rev-vdW-DF2//r2SCAN+rVV10 gives Br2 adsorbed on bare monoclinic HfO2(-111) (coverage 0.76 per nm², intact) (remark: not checked against measurements; at best metastable, as a reacted form is lower in r2SCAN+rVV10) an adsorption energy (negative if bound) of -0.77 eV.
harmonic transition-state theory on optB88-vdW//rev-vdW-DF2 predicts that CH₃OH* dissociating to CH₃* + OH* on Mo(110) carrying 2.3 preadsorbed (Cp) per square nanometre (1.75 nm² cell) (remark: the same calculation in rev-vdW-DF2 missed its lab check on clean surfaces' barriers; any barrier to entering the layer is left out) has a log10 of the reaction probability per collision from the gas (300 °C, if the layer doesn't block it) of -3.2.
rev-vdW-DF2 predicts that an ordered monolayer of the carboxylic acid C7H5F9O2 (R-COOH → RCOO* + ½ H2, R = 1H,1H,2H,2H-perfluorohexyl) on pristine (110) facet of Ta (3.26 molecules per nm², 1 per cell) (remark: this kind of calculation missed its lab check; such changes were mostly too negative; a carboxylate has bent over, and binds through its carbon too) has a change in work function on coating of 0.38 eV.
LAK on r2SCAN geometries gives an O atom (bonded to 3 Ga; 3.62 Å from the defect) at an O vacancy holding one H (charge +1; as H on metal; the missing O was bonded to 1 In, 1 Ga and 1 Zn; nearest metals Ga at 1.8 Å, Zn at 2.3 Å, In at 2.6 Å, Ga at 3.2 Å and Zn at 3.3 Å) in amorphous InGaZnO_x (In/Ga/Zn molar ratio 1/2/1) (remark: such values missed their lab check; a learned potential made the glass) a quadrupole coupling C_Q of ¹⁷O of 4.79 MHz.
DFT-PBEsol predicts that Au-site Fe impurity at the 60° dislocation (b = 1/2⟨110⟩) in Au (gold) (Fm3̄m) (Burgers vector 1/2⟨110⟩, line along ⟨110⟩, glide plane (111), one defect per 8.7 Å of line) has a distance from Fe to its nearest atom (at the core) of 2.68 Å, a Löwdin charge of Fe (at the core) of 0.41 e, a Hirshfeld moment of Fe (at the core) of 3.02 μB, a distance of its best site from the core's centre of 5.8 Å and an excess Voronoi volume of its best site in the clean core of -1.2 %.
ωB97M-V/SMD//B3LYP-D4 gives the reaction of the OH⁻ anion with SiF₃–Ge(SiH₃)₃ (model compound for SiGe) that cleaves the Si–Ge linkage in water (3 further explicit waters, etchant at 1 mol/L, associative path) (remark: this method missed its lab check) an electronic energy of the fourth intermediate relative to the separated reactants (with the bond broken and a new group on the center) of -150.4 kJ/mol, an electronic energy of the fifth transition state relative to the separated reactants (H transfer) of -137.9 kJ/mol and an electronic energy of the product complex relative to the separated reactants of -230.4 kJ/mol.
DD-r2SCAN predicts that Sb on Zn's site in wurtzite ZnO (P63mc) (net spin 0 μB at charge +3 and 1 μB at charge +2, in a metastable form at charge +2) (remark: one charge is never the lowest (negative U); such values missed their lab check) has a relaxation energy (charge +3, from the geometry of charge +2) of 1.13 eV, a Huang Rhys factor (charge +3, from the geometry of charge +2) of 20, an effective phonon energy (charge +3, along the +3/+2 configuration coordinate) of 55 meV, an effective phonon energy (charge +2, along the +3/+2 configuration coordinate) of 40 meV and an emission width at 0 K (hole capture at charge +2) of 0.60 eV.
r2SCAN+rVV10 gives the reaction Pt(MeCp)Me3 → C9H15Pt* + H* (dissociative adsorption) on clean platinum (111) surface (1.07 nm² cell) (remark: its electronic state is in doubt) a zero-point correction to the transition-state energy (relative to the separated reactants) of -0.16 eV and a zero-point correction to the reaction energy (from the separated reactants to the product) of -0.17 eV.
r2SCAN+rVV10 gives zinc blende Al0.75Sc0.25N with Ca on 4.17% of the cation sites and O on 4.17% of the anion sites (stress-free, one quasi-random Al34Sc12Ca2N46O2 cell) a mean Bader charge of Al of 2.48 e, a mean Bader charge of Sc of 1.86 e, a mean Bader charge of Ca of 1.43 e, a mean Bader charge of N of -2.31 e and a mean Bader charge of O of -1.70 e.
harmonic transition-state theory on optB88-vdW//rev-vdW-DF2 predicts that the reaction Rh(Cp)* → Rh(cyclo[CCHCHCHCH])* + H* on Al/Rh-terminated RhAl(110) precovered with 3.0 Cl per nm² (1.01 nm² cell) (remark: the same calculation in rev-vdW-DF2 missed its lab check on clean surfaces' barriers) has a log10 of the forward rate constant in s⁻¹ (200 °C) of -2.2, a log10 of the forward rate constant in s⁻¹ (300 °C) of 0.4, a log10 of the forward rate constant in s⁻¹ (400 °C) of 2.2 and a log10 of the backward rate constant in s⁻¹ (300 °C, per site at unit coverages) of 4.2.
r2SCAN on HSE06 geometries predicts that the cadmium–fluorine complex (Cd_Ga–Fᵢ) in wurtzite gallium(III) nitride (charge -1, spin 1/2, about C1 symmetry, nucleus: N with 4 Ga at 1.94 to 1.96 Å, 2.78 Å from the atom with the most spin) (remark: in a test radical the isotropic part was over 25% off the all-electron value) has an isotropic ¹⁴N hyperfine coupling a of 13.0 MHz and an axial ¹⁴N hyperfine coupling b (A∥ = a + 2b) of 5.09 MHz.
DFT-PBEsol predicts that a 2-atom Sn cluster on θ-TaN(0001), with a full layer of NH in the places of the next N (lowest flat-lying form) (remark: an idealized termination) has a shortest Sn-Sn distance within the cluster of 3.18 Å, a shortest distance to a surface N atom of 2.17 Å, a net Bader charge on the cluster of 1.41 e, a net Hirshfeld spin moment on the cluster of 0.0 μB and an adhesion energy against the free cluster frozen in this shape (positive if bound) of 2.36 eV.
r2SCAN on r2SCAN+rVV10 geometries gives an O atom (bonded to C; accepting an H bond from O) of intact adsorbed RuCpEt(CO)2 on hydroxyl-covered monoclinic ZrO₂(1̄11) with a bridging OH density of 4.5 × 10¹⁴ cm⁻² (coverage 0.75 per nm²) a Bader charge of O (ground state) of -1.19 e, a Bader charge of O (with the core hole, counting its charge) of -0.73 e and an adsorbate's gain of Bader electrons with the core hole (which overstates the charge transfer) of 0.09.
PBEsol on HSE06 geometries predicts that a palladium substitutional on gallium (PdGa) in zinc-blende gallium(III) arsenide (F4̄3m) (charge 0, spin 3/2, about Td symmetry, nucleus: As with 4 Ga at 2.45 to 2.46 Å, 6.18 Å from the atom with the most spin, mean of 12 alike) (remark: the ground state is unsure) has a quadrupole coupling eQVzz/h of ⁷⁵As of 5.60 MHz and a net spin on the atom (in its Voronoi cell) of 0.034 electrons.
PBE0-D3(BJ)//ωB97X-D3(BJ) predicts that the product adduct in the gas-phase ligand-exchange reaction of SiF₄ with AlI₃ to give SiF₃I and AlFI₂ (singlet) (remark: not checked against measurements) has an enthalpy at 298 K relative to the separated reactants of 14.2 kJ/mol.
PBEsol on r2SCAN geometries gives Bi migration by the vacancy mechanism in CuAl2 (I4/mcm) (on Al's site, paired with a vacancy of Al) (remark: not checked against measurements; an upper bound; activation energies built on it missed their lab check) a migration barrier (along [001]) of 1.12 eV, a upper bound on the migration barrier (within the (110) plane) of 1.12 eV, a upper bound on the migration barrier (in all three dimensions) of 1.35 eV and a top of the highest hop in which the guest moves (above the lowest guest-vacancy pair) of 0.91 eV.
DD-PBE0 on HSE06 geometries predicts that the nitrogen–titanium complex (NO–TiHf) in HfZrO₄ (hafnium zirconate) (Pc) (polar orthorhombic phase, Hf and Zr in alternate (001) planes, charge 0, spin 1/2, on the O site with 2 Hf and 1 Zr at a mean 2.11 Å, about C1 symmetry, nucleus: O with 1 Hf at 2.05 Å, 1 Ti at 2.07 Å and 1 Zr at 2.16 Å, 2.62 Å from the atom with the most spin) (remark: this charge is never the stable one) has an isotropic ¹⁷O hyperfine coupling a of -8.99 MHz, an axial ¹⁷O hyperfine coupling b (A∥ = a + 2b) of -6.76 MHz and a net spin on the atom (in its Voronoi cell) of 0.039 electrons.
RPBE + defect scattering theory gives oxygen at an interstitial site (Oᵢ) in Pd₂Al₃ intermetallic (P3̄m1) (having pushed one Pd off its site) (remark: not checked against measurements; less reliable, as a host atom has left its site) a residual resistivity in the dilute limit (averaged over directions) of 27.3 μΩ cm per at.%.
HSE06-D3//r2SCAN+rVV10 gives AlEt3 adsorbed on hydroxylated bixbyite In2O3(111), with 3.4 bridging OH per nm² (coverage 0.56 per nm², intact) (remark: not checked against measurements; counts from the monomer, though the vapour can be largely dimers; at best metastable, as a reacted form is lower in r2SCAN+rVV10) an adsorption energy (negative if bound) of -2.37 eV.
DFT (r2SCAN) predicts that an In atom (bonded to 6 O at 2.11 to 2.55 Å) in amorphous In-Zn mixed oxide with a molar In-to-Zn ratio of 1:3 (defect-free, quenched sample 7) (remark: such values missed their lab check, which had only other elements; a learned potential made the glass) has a quadrupole coupling C_Q of ¹¹⁵In of 307 MHz and a field-gradient asymmetry η of 0.65.
r2SCAN+rVV10 gives a C atom (in C8H13Pt; bonded to 3 H and Pt; one of 2 alike) of the adsorbed product of the step Pt(MeCp)Me3 → Pt(MeCp)Me2* + Me* on bare Al(111) (coverage 0.91 per nm²) (remark: the product may have lower forms) a bond length C-H of 1.09 Å, a bond length C-Pt of 2.06 Å and a height above the adsorbate-free surface's top heavy atom of 3.3 Å.
DD-r2SCAN predicts that the gallium–vacancy complex (GaAl–VO) in α-aluminium oxide (R3̄c) (net spin 0 μB at charge 0 and 1 μB at charge -1) has a mass-weighted displacement ΔQ between the charge states (0/-1) of 3.04 amu^½ Å and a largest displacement of an atom between the charge states (0/-1) of 0.29 Å.
hybrid DFT (HSE06) predicts that an O vacancy near the Al₂O₃/In-terminated InP(001) interface (0.1 Å into the amorphous Al2O3 from interface 1, the upper cation-terminated (001) face of InP against Al2O3, at a site bonded to 1 Al + 2 In) (remark: one site in one model; one charge is only metastable; includes a wider rearrangement of the stack; a charge may be bound only by the small cell; this method missed its lab check) has a transition level above valence band of InP (0/-1) of 1.80 eV, a transition level below conduction band of InP (0/-1) of -0.47 eV, a transition level above valence band of amorphous Al2O3 (0/-1) of 3.50 eV, a transition level below conduction band of amorphous Al2O3 (0/-1) of 1.93 eV, a transition level above valence band of InP (-1/-2) of 2.15 eV and a transition level below conduction band of InP (-1/-2) of -0.83 eV.
PBEsol ΔSCF on HSE06 geometries predicts that a Hf atom (bonded to 1 H at 1.82 Å and 5 O at 1.95 to 2.69 Å; bonded to the added H; 2.6 Å into the amorphous Hf0.5Zr0.5O2 from the SiO2/Hf0.5Zr0.5O2 interface nearest the channel's lower face) at interstitial H (charge -1; 1.6 Å into the amorphous Hf0.5Zr0.5O2 from the SiO2/Hf0.5Zr0.5O2 interface nearest the channel's lower face) in a stack of (001) silicon with Hf₀.₅Zr₀.₅O₂ over an interlayer of SiO₂ (remark: atoms' shifts narrowly missed their lab check; one small model of the interface; includes a wider rearrangement of the stack; without the defect, a final state kept from drawing electrons into an empty level; a final state kept from drawing electrons into an empty level; the frozen core made Hf's shifts 21% too large in test molecules) has a core-level Hf 4f binding-energy shift (relative to the same atom without the defect) of -0.57 eV, an initial-state part of the Hf 4f shift (relative to the same atom without the defect) of -0.49 eV and a final-state (screening) part of the Hf 4f shift (relative to the same atom without the defect) of -0.08 eV.
DFT-PBEsol predicts that the antipolar Pbca phase of Hf₀.₅Zr₀.₅O₂ with Sr substituted on 3.12% of the cation sites and 1.56% of the O sites vacant for charge compensation (clamped to the polar phase's (111) plane at +3% biaxial strain, in its own lowest orientation, one quasi-random Zr16Hf15SrO63 cell) (remark: not checked against measurements) has a shortest edge of the pseudocubic cell of 5.102 Å, a middle edge of the pseudocubic cell of 5.138 Å and a longest edge of the pseudocubic cell of 5.311 Å.
HISS predicts that a Si dangling bond backed by two Si and one O, with the dangling-bond Si swapped for As, near the Al₂O₃ interface on Si(001) (0.6 Å into the Si from interface 2, the lower (001) face of Si against Al2O3) (remark: one site in one model; not checked against measurements) has a passivation reaction energy (negative if exothermic) exchanging atoms with grey As and Si (Fermi level at mid-gap of Si) of -0.95 eV.
HISS + one-dimensional multiphonon theory with HSE06 coupling gives B on Ge's site next to S on Ge's site in diamond-cubic Ge (Fd-3m) (net spin 0 μB at charge +1 and 1 μB at charge 0) (remark: such values missed their lab check badly, and real capture can be far faster) a direct multiphonon capture cross-section at 300 K (hole capture at charge 0) of 1.7e-15 cm².
harmonic transition-state theory on r2SCAN+rVV10//rev-vdW-DF2 gives SiH₃N(CH₃)₂(ads) → SiH₂N(CH₃)₂(ads) + H(ads) on Si-terminated CoSi₂(111), iPr-amd-precovered at 1.3 nm⁻² (1.49 nm² cell, iPr-amd: N,N'-diisopropylacetamidinate) (remark: the same calculation in rev-vdW-DF2 missed its lab check on clean surfaces' barriers; it may split as it lands; may be too fast, as any rise to the separated fragments isn't counted) a log10 of the forward rate constant in s⁻¹ (200 °C) of 8.4, a log10 of the forward rate constant in s⁻¹ (300 °C) of 9.1 and a log10 of the forward rate constant in s⁻¹ (400 °C) of 9.6.
LAK with a full core hole on r2SCAN geometries gives an O atom (of a hydroxyl; neighbours Ga at 1.84 Å (which has 4 O), Ga at 1.92 Å (5 O); H at 0.993 Å; 0.99 Å from the defect) at interstitial H (charge +1; as a hydroxyl; nearest metals Ga at 2.3 Å, Ga at 2.4 Å, Ga at 2.6 Å, Ga at 3.3 Å and Ga at 3.3 Å) in amorphous Ga-Zn oxide (Ga:Zn = 2:1) (1 eV broadening, energy scale calibrated to ZnO's measured peak) (remark: not checked against measurements; a learned potential made the glass) a peak cross-section of the O K-edge absorption (1st of 2 peaks) of 0.98 Mb and a peak cross-section of the O K-edge absorption (2nd of 2 peaks) of 1.44 Mb.
rev-vdW-DF2 predicts that FeRu₂(CO)₁₂ in solid form (molecular crystal, space group Aea2, 4 formula units per primitive cell) (remark: this method missed its lab check on differences between like compounds; probably too high, as the crystal has no thermal expansion or disorder; a very soft mode may overstate the entropy and pressure) has a sublimation entropy at 298 K and 1 bar of 267 J/(mol K).
transition-state theory with Eckart tunneling on PW6B95-D3(BJ)//ωB97X-D3(BJ) predicts that the gas-phase oxidative addition NbHCp2 + CH3OH → NbH2(CH3O)Cp2 (remark: the same calculation in ωB97M-V missed its lab check on rates; needs a change of spin, so may be far slower; may be far slower at low pressure) has a log10 of the rate constant in cm³ molecule⁻¹ s⁻¹ (100 °C, singlet path, high-pressure limit) of -17.4, a log10 of the rate constant in cm³ molecule⁻¹ s⁻¹ (200 °C, singlet path, high-pressure limit) of -17.0, a log10 of the rate constant in cm³ molecule⁻¹ s⁻¹ (300 °C, singlet path, high-pressure limit) of -16.7 and a log10 of the rate constant in cm³ molecule⁻¹ s⁻¹ (400 °C, singlet path, high-pressure limit) of -16.5.
DFT (r2SCAN) predicts that the V_O + 2H defect close to the orthorhombic Hf₀.₅Zr₀.₅O₂(100)/amorphous SiO₂ interface (5.9 Å into the orthorhombic Hf0.5Zr0.5O2 from interface 1) (remark: one site in one model; not checked against measurements) has a binding energy (positive if bound) relative to 2 free H atoms (charge +2 before and after) of 5.01 eV, a binding energy (positive if bound) relative to 2 free H atoms (charge +1 before and after) of 4.05 eV, a binding energy (positive if bound) relative to 2 free H atoms (charge 0 before and after) of 5.97 eV, a binding energy (positive if bound) relative to 2 free H atoms (charge -1 before and after) of 6.10 eV, a binding energy (positive if bound) relative to 2 free H atoms (Fermi level at mid-gap of orthorhombic Hf0.5Zr0.5O2) of 5.01 eV and a binding energy (positive if bound) relative to 2 free H atoms (Fermi level at the CBM of orthorhombic Hf0.5Zr0.5O2) of 5.99 eV.